We ran HSE on a (11-20)-oriented surface of CoAg2Cu (R3m) (5.4 Å film) and found that its work function is 4.03 eV.
We ran r²SCAN on the (110) surface of Hf3In4 (P4/mbm) (14.3 Å film) and found that its density of states within about 0.2 eV of the Fermi level is 0.713 states/eV per atom.
We ran HSE on the (010) surface of Fe5NiAl6 (Cmmm) (6.0 Å film) and found that its density of states within about 0.2 eV of the Fermi level is 0.235 states/eV per atom, its spin polarisation near the Fermi level is 36.78 % and its largest spin moment on one atom is 2.772 μB.
When a thin film exposing the (010) face of MoPt2Si2Ge (about 9 Å thick (on the ordered crystal's own axes), with Ni for the outermost Si) is calculated with optB88-vdW, the density of states within about 0.2 eV of the Fermi level is 0.980 states/eV per atom.
We ran r2SCAN+rVV10 on a (100)-oriented surface of MoCo3 (Pmmn) (8.0 Å film) (remark: doubtful) and found that its work function is 5.01 eV.
When Zn incorporated on the Ga sublattice (site 1 of 2) in Sc3GaO6 (R-3) (1 in 4) is calculated with r2SCAN+rVV10, the net spin moment of the cell is 1 μB and the largest spin moment on one atom is 0.156 μB.
When Nb5In2 (C2/m) is calculated with GAM, the density of states within about 0.2 eV of the Fermi level is 0.950 states/eV per atom.
When a (110)-oriented surface of NbPt2 (I4/mmm) (7.2 Å film) is calculated with MACE-MPA-0 (machine-learned potential), the surface energy is 1.69 J/m2.